{"formula": "rhombohedral IGZO (ZnInGaO4)", "sg": "R3m, No. 160", "case": "tin incorporated on the gallium sublattice, ordered model, charge +1, no free-carrier scattering, averaged over directions", "xc": "HSE06 (partly with r²SCAN force constants) + T-matrix and Boltzmann transport", "remark": "the same calculation in r2SCAN missed its lab check on dopants that give free carriers; the defect's scattering is probably a little low; the real, disordered material conducts heat much less well", "threshold defect concentration (lowering the lattice thermal conductivity at 300 K by 10%) [cm⁻³]": 1.8e+20}
{"formula": "diamond-cubic germanium", "sg": "Fd-3m, No. 227", "case": "substitutional titanium, neutral", "xc": "PBEsol (partly with r²SCAN force constants) + T-matrix and Boltzmann transport", "remark": "the same calculation in r2SCAN missed its lab check; from a small supercell, whose images affect the defect strongly; the host's gap nearly or wholly closes in this functional", "threshold defect concentration (lowering the lattice thermal conductivity at 300 K by 10%) [cm⁻³]": 4.9e+18, "threshold defect concentration (lowering the lattice thermal conductivity at 300 K by 50%) [cm⁻³]": 1.1e+20}
{"formula": "wurtzite gallium(III) nitride", "sg": "P63mc, No. 186", "case": "gold incorporated on the gallium sublattice, charge +1, 3 unpaired electrons, no free-carrier scattering, averaged over directions", "xc": "PBEsol (partly with r²SCAN force constants) + T-matrix and Boltzmann transport", "remark": "the same calculation in r2SCAN missed its lab check on dopants that give free carriers; the defect's scattering is probably a little low; leaves out scattering by the defect's spin or reorientation; from a small supercell, whose images affect the defect strongly", "threshold defect concentration (lowering the lattice thermal conductivity at 300 K by 10%) [cm⁻³]": 2.1e+18, "threshold defect concentration (lowering the lattice thermal conductivity at 300 K by 50%) [cm⁻³]": 5.1e+19}
{"formula": "diamond (carbon)", "case": "substitutional bismuth, charge +1, no free-carrier scattering", "xc": "HSE06 (partly with r²SCAN force constants) + T-matrix and Boltzmann transport", "remark": "the same calculation in r2SCAN missed its lab check on dopants that give free carriers; from a small supercell, whose images affect the defect strongly", "threshold defect concentration (lowering the lattice thermal conductivity at 300 K by 10%) [cm⁻³]": 8.9e+17, "threshold defect concentration (lowering the lattice thermal conductivity at 300 K by 50%) [cm⁻³]": 1.4e+19}
{"formula": "beta-carborundum", "case": "magnesium incorporated on the silicon sublattice, charge -2, no free-carrier scattering", "xc": "PBEsol (partly with r²SCAN force constants) + T-matrix and Boltzmann transport", "remark": "the same calculation in r2SCAN missed its lab check on dopants that give free carriers; the defect's scattering is probably a little low; may not be converged in the phonon mesh", "threshold defect concentration (lowering the lattice thermal conductivity at 300 K by 10%) [cm⁻³]": 1.3e+19, "threshold defect concentration (lowering the lattice thermal conductivity at 300 K by 50%) [cm⁻³]": 2.9e+20}
{"formula": "monoclinic zirconium oxide", "case": "arsenic incorporated on the zirconium sublattice, charge -1, no free-carrier scattering, averaged over directions", "xc": "r²SCAN + T-matrix and Boltzmann transport", "remark": "this method missed its lab check on dopants that give free carriers; the defect's scattering is probably a little low; the host's anharmonic force constants fit less well than usual", "threshold defect concentration (lowering the lattice thermal conductivity at 300 K by 10%) [cm⁻³]": 1.1e+20}
{"formula": "beta-gallia", "sg": "C2/m, No. 12", "case": "fluorine incorporated on the oxygen sublattice, threefold (two octahedral Ga neighbors) O site, charge +1, no free-carrier scattering, averaged over directions", "xc": "r²SCAN + T-matrix and Boltzmann transport", "remark": "this method missed its lab check on dopants that give free carriers; the defect's scattering is probably a little low", "threshold defect concentration (lowering the lattice thermal conductivity at 300 K by 10%) [cm⁻³]": 1.9e+20}
{"formula": "wurtzite zinc(II) oxide", "sg": "P63mc, No. 186", "case": "antimony incorporated on the zinc sublattice, charge +3, no free-carrier scattering, averaged over directions", "xc": "PBEsol (partly with r²SCAN force constants) + T-matrix and Boltzmann transport", "remark": "the same calculation in r2SCAN missed its lab check on dopants that give free carriers; the defect's scattering is probably a little low; the change in the bonds probably reaches beyond the atoms calculated", "threshold defect concentration (lowering the lattice thermal conductivity at 300 K by 10%) [cm⁻³]": 5.8e+18, "threshold defect concentration (lowering the lattice thermal conductivity at 300 K by 50%) [cm⁻³]": 9.4e+19}
{"formula": "c-boron nitride", "case": "fluorine incorporated on the nitrogen sublattice, charge +2, no free-carrier scattering", "xc": "HSE06 (partly with r²SCAN force constants) + T-matrix and Boltzmann transport", "remark": "the same calculation in r2SCAN missed its lab check on dopants that give free carriers; the defect's scattering is probably a little low", "threshold defect concentration (lowering the lattice thermal conductivity at 300 K by 10%) [cm⁻³]": 7e+18, "threshold defect concentration (lowering the lattice thermal conductivity at 300 K by 50%) [cm⁻³]": 1e+20}
{"formula": "diamond cubic elemental silicon", "case": "substitutional cobalt, charge +1, no free-carrier scattering", "xc": "r²SCAN + T-matrix and Boltzmann transport", "remark": "this method missed its lab check on dopants that give free carriers", "threshold defect concentration (lowering the lattice thermal conductivity at 300 K by 10%) [cm⁻³]": 7.6e+18, "threshold defect concentration (lowering the lattice thermal conductivity at 300 K by 50%) [cm⁻³]": 1.4e+20}
{"formula": "B3 aluminium antimonide", "case": "arsenic incorporated on the aluminum sublattice, neutral", "xc": "PBEsol (partly with r²SCAN force constants) + T-matrix and Boltzmann transport", "remark": "the same calculation in r2SCAN missed its lab check; from a small supercell, whose images affect the defect strongly", "threshold defect concentration (lowering the lattice thermal conductivity at 300 K by 10%) [cm⁻³]": 3.1e+18, "threshold defect concentration (lowering the lattice thermal conductivity at 300 K by 50%) [cm⁻³]": 6e+19}
{"formula": "wurtzite aluminium nitride", "sg": "P63mc, No. 186", "case": "carbon in an interstitial position, charge +2, no free-carrier scattering, averaged over directions", "xc": "r²SCAN + T-matrix and Boltzmann transport", "remark": "this method missed its lab check on dopants that give free carriers; the defect's scattering is probably a little low", "threshold defect concentration (lowering the lattice thermal conductivity at 300 K by 10%) [cm⁻³]": 2.4e+18, "threshold defect concentration (lowering the lattice thermal conductivity at 300 K by 50%) [cm⁻³]": 3.6e+19}
{"formula": "monoclinic hafnium dioxide", "sg": "P21/c, No. 14", "case": "oxygen monovacancy (V_O), threefold O site, charge +2, no free-carrier scattering, averaged over directions", "xc": "HSE06 (partly with r²SCAN force constants) + T-matrix and Boltzmann transport", "remark": "the same calculation in r2SCAN missed its lab check on dopants that give free carriers; the defect's scattering is probably a little low; the host's anharmonic force constants fit less well than usual; a lower structure may have been missed; this charge state may not be the stable one", "threshold defect concentration (lowering the lattice thermal conductivity at 300 K by 10%) [cm⁻³]": 4.7e+19, "threshold defect concentration (lowering the lattice thermal conductivity at 300 K by 50%) [cm⁻³]": 7.4e+20}
{"formula": "zinc-blende InP", "sg": "F-43m", "case": "O on P's site, charge -1, no free-carrier scattering", "xc": "HSE06 (partly with r²SCAN force constants) + T-matrix and Boltzmann transport", "remark": "the same calculation in r2SCAN missed its lab check on dopants that give free carriers; the defect's scattering is probably a little low; from a small supercell, whose images affect the defect strongly", "threshold defect concentration (lowering the lattice thermal conductivity at 300 K by 10%) [cm⁻³]": 3e+18, "threshold defect concentration (lowering the lattice thermal conductivity at 300 K by 50%) [cm⁻³]": 5.8e+19}
{"formula": "corundum (aluminium oxide)", "case": "cobalt incorporated on the aluminum sublattice, charge -1, 3 unpaired electrons, no free-carrier scattering, averaged over directions", "xc": "HSE06 (partly with r²SCAN force constants) + T-matrix and Boltzmann transport", "remark": "the same calculation in r2SCAN missed its lab check on dopants that give free carriers; the defect's scattering is probably a little low; leaves out scattering by the defect's spin or reorientation", "threshold defect concentration (lowering the lattice thermal conductivity at 300 K by 10%) [cm⁻³]": 5.4e+19}
{"formula": "zinc-blende GaP", "sg": "F-43m", "case": "B on Ga's site, neutral", "xc": "HSE06 (partly with r²SCAN force constants) + T-matrix and Boltzmann transport", "remark": "the same calculation in r2SCAN missed its lab check", "threshold defect concentration (lowering the lattice thermal conductivity at 300 K by 10%) [cm⁻³]": 1.1e+19, "threshold defect concentration (lowering the lattice thermal conductivity at 300 K by 50%) [cm⁻³]": 1.4e+20}